First-principles data

Q: What does PBE give for ordered W₀.₇₅Mo₀.₂₅Te₂ (Imm2) (remark: doubtful: it includes the strain energy of another functional's geometry)?
A: The E_f is -0.05 eV per atom.

Q: What does PBEsol give for ScInO₃ (R32)?
A: The lowest zone-center optical phonon frequency (negative if imaginary) is 155.8 cm-1.